HSE06 run on alpha-Al2O3 in R-3c, Cl on O's site next to interstitial H, charge +1, spin 1/2, about C1 symmetry, nucleus: O with 4 Al at 1.84 to 1.98 Å and 1 H at 2.01 Å, 2.01 Å from the atom with the most spin (remark: this charge is never the stable one) finished: N_p↑ − N_p↓ in the atom's PAW sphere = 0.041 electrons
HSE06 run on monoclinic hafnium oxide, aluminum-vacancy pair (Al(Hf)–Vac(O)), charge +2, spin 1/2, on the O site with 3 Hf at a mean 2.08 Å, about C1 symmetry, nucleus: O with 3 Hf at 2.02 to 2.21 Å, 2.56 Å from the atom with the most spin finished: N_p↑ − N_p↓ in the atom's PAW sphere = 0.048 electrons
HSE06 run on β-Si3N4 in P63/m, Zn on Si's site, charge -1, spin 1/2, about Cs symmetry, nucleus: N with 3 Si at 1.72 to 1.74 Å, 2.77 Å from the atom with the most spin, mean of 2 alike finished: N_p↑ − N_p↓ in the atom's PAW sphere = 0.013 electrons
HSE06 run on alpha-quartz silica in P3221, aluminum-fluorine pair (Al(Si)–F(O)), charge -1, spin 1/2, about C1 symmetry, nucleus: O with 2 Si at 1.60 to 1.65 Å, 1.65 Å from the atom with the most spin (remark: this charge is never the stable one) finished: N_p↑ − N_p↓ in the atom's PAW sphere = 0.014 electrons
HSE06 run on InGaZnO4 in P2/m, vacancy of In next to interstitial H, Ga and Zn ordered in rows, charge -1, spin 1/2, on the In site with 6 O at a mean 2.19 Å, about Cs symmetry, nucleus: O with 1 Zn at 2.02 Å and 2 In at 2.22 to 2.23 Å, with the most spin finished: N_p↑ − N_p↓ in the atom's PAW sphere = 0.721 electrons
HSE06 run on sinoite (disilicon dinitride oxide), copper-on-silicon substitution, charge 0, spin 3/2, about C1 symmetry, nucleus: O with 1 Si at 1.60 Å and 1 Cu at 1.81 Å, 1.81 Å from the atom with the most spin finished: N_p↑ − N_p↓ in the atom's PAW sphere = 0.148 electrons
HSE06 run on zircon-type hafnium silicate, oxygen vacancy defect, charge -1, spin 1/2, about Cs symmetry, nucleus: O with 1 Si at 1.62 Å and 2 Hf at 2.10 to 2.24 Å, 2.24 Å from the atom with the most spin, mean of 2 alike (remark: this charge is never the stable one) finished: N_p↑ − N_p↓ in the atom's PAW sphere = 0.015 electrons
HSE06 run on bixbyite indium oxide, magnesium-vacancy pair (Mg(In)–Vac(O)), charge +2, spin 1/2, on the In site with 6 O at a mean 2.19 Å, about C1 symmetry, nucleus: O with 1 Mg at 2.03 Å and 2 In at 2.26 to 2.27 Å, with the most spin finished: N_p↑ − N_p↓ in the atom's PAW sphere = 0.526 electrons